[r2SCAN + SOC] TlSb5S8 (Pc): bandgap (r2SCAN, SOC included) = 1.68 eV
[r2SCAN+rVV10] C6H6N2O4 (Pc): 2p-projected electron count per C site in the occupied bands = 2.3, occupied C 2p band center relative to the valence band maximum = -5.73 eV, 1s-projected electron count per H site in the occupied bands = 0.6, occupied H 1s band center relative to the valence band maximum = -6.29 eV, 2p-projected electron count per O site in the occupied bands = 4.7, occupied O 2p band center relative to the valence band maximum = -3.45 eV